DFT results

GaInZnO₄ (R3m, rhombohedral), tantalum replacing indium (Ta_In), ordered model, charge +2, no free-carrier scattering, 1e20 defects/cm³, averaged over directions by r2SCAN + T-matrix and Boltzmann transport (remark: this method missed its lab check on dopants that give free carriers; the defect's scattering is probably a little low; the real, disordered material conducts heat much less well) → κ_lat at 300 K with boundary scattering (L = 20 nm) 4.95 W m⁻¹ K⁻¹, κ_lat at 300 K with boundary scattering (L = 100 nm) 8.30 W m⁻¹ K⁻¹, κ_lat at 300 K with boundary scattering (L = 1000 nm) 13.8 W m⁻¹ K⁻¹
gas-phase reaction Sb(NMe2)2 → Sb(NMe2) + NMe2 by ωB97M-V//PBE0-D3(BJ) (remark: not checked against measurements; a ground state's spin is unsure) → bond dissociation enthalpy, ΔH_298 203.2 kJ/mol, Gibbs free energy of reaction at 298 K and 1 bar 148 kJ/mol, Gibbs free energy of reaction at 500 K and 1 bar 110 kJ/mol, Gibbs free energy of reaction at 700 K and 1 bar 72 kJ/mol
bare Cu(111) surface, HfCl4 adsorbed on a full inhibitor layer of 2,2,6,6-tetramethyl-3,5-heptanedione (enol) (bound by Hthd → C11H19O2* + ½ H2; 1.3 per nm²), less one molecule per cell,, 1.48 nm² cell by optB88-vdW//r2SCAN+rVV10 (remark: not checked against measurements) → non-dissociative adsorption energy (negative if bound) -1.18 eV
AlClI₂(a) → AlI₂(a) + Cl(a) on the Al-terminated (110) face of Al₃Ti by RPBE//rev-vdW-DF2 → E_a from the adsorbed reactant 0.16 eV, transition-state energy referenced to the vapour-phase reactant -1.16 eV